We ran CCSD(T)//ωB97X-D3(BJ) on gaseous SiN (name: silicon mononitride) (remark: not checked against measurements) and found that its ionization energy without geometry relaxation is 10.19 eV, its EA (vertical) is 3.17 eV and its anion VDE is 3.07 eV.

When the gas-phase reaction Mg(NEtMe)2 → MgH(NEtMe) + MeN=CHMe is calculated with transition-state theory on ωB97M(2)//PBE0-D3(BJ) (remark: not checked against measurements), the log10 k∞ (s⁻¹) at 200 °C is -0.4, the log10 k∞ (s⁻¹) at 300 °C is 2.1 and the log10 k∞ (s⁻¹) at 400 °C is 3.8.

We ran scalar-relativistic r²SCAN on a pair of neutral H and Na atoms in vacuum (lowest-energy spin-unrestricted solution found) and found that its expectation value of S² at a separation of 1.2 Å is 0.00, its expectation value of S² at a separation of 1.3 Å is 0.00 and its expectation value of S² at a separation of 1.4 Å is 0.00.

We ran DD-PBE0 on HSE06 geometries on Fe_{i} in wurtzite GaN (charge +3, spin 5/2, about C3v symmetry, nucleus: N with 1 Fe at 1.94 Å and 4 Ga at 2.05 to 2.15 Å, 1.94 Å from the atom with the most spin, mean of 3 alike) and found that its ¹⁴N isotropic hyperfine coupling constant is 5.25 MHz, its dipolar hyperfine coupling T of ¹⁴N (A∥ = A_iso + 2T) is -0.26 MHz, its quadrupolar coupling constant C_Q for nitrogen-14 is 0.24 MHz and its net spin within the atom's Voronoi cell is 0.252 electrons.